Within LAK, tetragonal Hf2Ag in I4/mmm (lattice fixed to that of Ti2Ag) is found to have a theoretical band gap of 0.0 eV.

monoclinic BaCaN12 in Pm was studied in HSEsol+SOC, where its theoretical band gap equals 5.0 eV.

Within AM05, orthorhombic AlBNP in Pmc21 (+3% equibiaxial strain in (001)) is found to have a theoretical band gap of 0.4 eV.

MgZrN2 in R-3m was studied in AM05, where its theoretical band gap equals 1.0 eV.

InGa3Al2As6 in Pmm2 was studied in TASK, where its theoretical band gap equals 1.6 eV.

Within hybrid DFT (HSE06), orthorhombic SiGeN2 in Pmn21 is found to have a theoretical band gap of 2.4 eV.

Within RS-DDH, trigonal Al3PAs2 in P3m1 is found to have a theoretical band gap of 2.0 eV.

monoclinic Y2C3N6 in C2/m (+2.4% equibiaxial strain in (001)) was studied in LC-ωPBE, where its theoretical band gap equals 8.8 eV.